L12 Pd3Ag(111), 9.0-Å-thick slab by vdW-DF-cx → vacuum work function 5.17 eV